DFT results

Within DFT (r2SCAN), cubic Y6Mg23Pt (space group Fm-3m) is found to have an electronic density of states N(EF) with SO coupling of 0.72 per eV per atom and a cohesive energy including spin-orbit coupling of 2.47 eV atom⁻¹. Within DFT (r2SCAN), Mg4NiPtIn2 (space group P-6m2) is found to have an electronic density of states N(EF) with SO coupling of 0.36 per eV per atom. Within r2SCAN+rVV10, monoclinic RbAgVTe3 (space group P21/m) is found to have an electronic density of states N(EF) with SO coupling of 0.35 per eV per atom. tetragonal SrAu4Al8Si (space group P4mm) was studied in DFT (r2SCAN), where its electronic density of states N(EF) with SO coupling equals 0.26 per eV per atom. Pd3Sb (space group Pmmn) was studied in DFT (r2SCAN), where its electronic density of states N(EF) with SO coupling equals 0.51 per eV per atom. Within DFT (r2SCAN), tetragonal Ca2Au4Al3Sn (space group P-4m2) is found to have an electronic density of states N(EF) with SO coupling of 0.37 per eV per atom. rhombohedral BaIr3Si7 (space group R-3c) was studied in DFT (r2SCAN), where its electronic density of states N(EF) with SO coupling equals 0.28 per eV per atom. Within DFT (r2SCAN), monoclinic MgHfPd3 (space group Cm) is found to have an electronic density of states N(EF) with SO coupling of 0.50 per eV per atom. Within DFT (r2SCAN), Sr3Zn4Sn4 (space group Immm) is found to have an electronic density of states N(EF) with SO coupling of 0.32 per eV per atom. Within DFT (r2SCAN), monoclinic CaAuZn11 (space group C2/m) is found to have an electronic density of states N(EF) with SO coupling of 0.34 per eV per atom. Within DFT (r2SCAN), orthorhombic Cu2AuIn (space group Pmmn) is found to have an electronic density of states N(EF) with SO coupling of 0.29 per eV per atom. Within DFT (r2SCAN), trigonal LaAcNi2Sb2 (space group P-3m1) is found to have an electronic density of states N(EF) with SO coupling of 0.33 per eV per atom.